HSE06 run on UCuPO (space group P4/nmm), (100) surface, 3.7 Å film finished: maximum spin magnetic moment on a single atom = 1.648 Bohr magnetons
PBEsol run on Ni6V6O20Cl (space group C2) finished: maximum spin magnetic moment on a single atom = 1.465 Bohr magnetons
r²SCAN run on Ce2S3, (001) film, about 8 Å thick, with Te for the outermost S finished: maximum spin magnetic moment on a single atom = 0.995 Bohr magnetons
r²SCAN run on SrAgVTe₃ (space group No. 11), (010)-oriented surface, 4.2-Å-thick slab finished: maximum spin magnetic moment on a single atom = 2.084 Bohr magnetons
TASK run on InGaAl₄P₆ (space group No. 156), neutral P-site vacancy (site 6 of 6), calculated in a cell of 36 atoms finished: maximum spin magnetic moment on a single atom = 0.090 Bohr magnetons
r²SCAN run on double perovskite MgNd₂TiO₆ finished: maximum spin magnetic moment on a single atom = 2.668 Bohr magnetons
r²SCAN run on double perovskite Sr₂CoNbO₆ (space group No. 225), Co-site Zn, site fraction 1/4 finished: maximum spin magnetic moment on a single atom = 3.142 Bohr magnetons
LDA run on LaMnF₅ (space group No. 15) (remark: not the ground state) finished: maximum spin magnetic moment on a single atom = 4.867 Bohr magnetons
HISS run on Cs₂MoOBr₅ (space group No. 107), (100)-oriented surface, 11.2-Å-thick slab finished: maximum spin magnetic moment on a single atom = 0.506 Bohr magnetons
PBEsol run on CoSO4 (space group Pnma) (remark: not the ground state) finished: maximum spin magnetic moment on a single atom = 2.537 Bohr magnetons [expt.: ordered moment = 3.2 μB (β, powder, for Co, non-collinear antiferromagnetic state, low temperature, neutron diffraction)]
LDA run on S₄O₁₅I₂ (space group No. 1), I-site Se (site 1 of 2), 16.7% Se doping (remark: doubtful: differences from other cells or methods may come from unequal k-meshes, smearings or other settings) finished: maximum spin magnetic moment on a single atom = 0.631 Bohr magnetons
PBEsol run on MgMnAu₁₄ (space group No. 123), neutral interstitial O, calculated in a cell of 32 atoms (remark: doubtful: the result may have an error that comes from the set-up or the analysis) finished: maximum spin magnetic moment on a single atom = 4.059 Bohr magnetons
r²SCAN run on Ba₃Hf₂MnO₉ (space group No. 164) finished: maximum spin magnetic moment on a single atom = 2.647 Bohr magnetons
TPSSh run on LiFeHf₂O₆ (space group No. 146) finished: maximum spin magnetic moment on a single atom = 4.138 Bohr magnetons
r²SCAN run on RbErO₂ (space group No. 166) finished: maximum spin magnetic moment on a single atom = 2.860 Bohr magnetons
vdW-DF-cx run on Cs₃MnI₅ (space group No. 140) finished: maximum spin magnetic moment on a single atom = 4.391 Bohr magnetons
HISS run on hexagonal Sm₂O₃ (space group No. 164), (0001)-oriented surface, 5.8-Å-thick slab finished: maximum spin magnetic moment on a single atom = 4.869 Bohr magnetons
rVV10 run on MnS2O6F2 (space group P-3), neutral F vacancy, 33-atom cell (remark: doubtful: the result may have an error that comes from the set-up or the analysis) finished: maximum spin magnetic moment on a single atom = 4.023 Bohr magnetons
PBEsol run on YNiO3 (space group Pnma), (001) surface, 7.7 Å film finished: maximum spin magnetic moment on a single atom = 0.828 Bohr magnetons
HSE06 run on Np₂Se₅ (space group No. 137) finished: maximum spin magnetic moment on a single atom = 3.436 Bohr magnetons
r2SCAN+D3(BJ) run on LiVSi2O6 (space group C2/c), (110) surface, 12.5 Å film finished: maximum spin magnetic moment on a single atom = 1.604 Bohr magnetons
r²SCAN run on rhombohedral LaAlO₃, La-site Ti, site fraction 1/8 (remark: doubtful: the run may have ended in a false, metastable or unconverged electronic or spin state) finished: maximum spin magnetic moment on a single atom = 0.822 Bohr magnetons
HSE06 run on SrRuCoO₆ (space group No. 149) finished: maximum spin magnetic moment on a single atom = 0.804 Bohr magnetons
HSEsol run on LaVO₃, (100) slab, approximately 8 Å thick, with S on the outermost O sites finished: maximum spin magnetic moment on a single atom = 1.591 Bohr magnetons
HSE06 run on LiRaFeF6 (space group P312), (11-20) surface, 5.3 Å film finished: maximum spin magnetic moment on a single atom = 4.188 Bohr magnetons
r2SCAN+D3(BJ) run on KH₃Cu₂Se₂O₁₀ (space group No. 12) finished: maximum spin magnetic moment on a single atom = 0.724 Bohr magnetons
HSE06 run on CsCo₃O₆ (space group No. 12), (100)-oriented surface, 9.4-Å-thick slab finished: maximum spin magnetic moment on a single atom = 1.146 Bohr magnetons
AM05 run on CsMnBiCl6 (space group P312), (11-20) surface, 3.4 Å film finished: maximum spin magnetic moment on a single atom = 4.482 Bohr magnetons
r²SCAN run on MgCoO₃ (space group No. 148), (0001)-oriented surface, 13.5-Å-thick slab finished: maximum spin magnetic moment on a single atom = 0.748 Bohr magnetons
HISS run on Fe₄Pt₅Ni (space group No. 123) (remark: doubtful: the cells may be in different spin or electronic states, so their differences needn't come from the stated change) finished: maximum spin magnetic moment on a single atom = 3.437 Bohr magnetons
r²SCAN run on CaFeO₂Cl (space group No. 12), (100)-oriented surface, 18.7-Å-thick slab (remark: not the ground state) finished: maximum spin magnetic moment on a single atom = 3.940 Bohr magnetons
PBEsol run on Fe₂TiO₅ (space group No. 15) finished: maximum spin magnetic moment on a single atom = 3.390 Bohr magnetons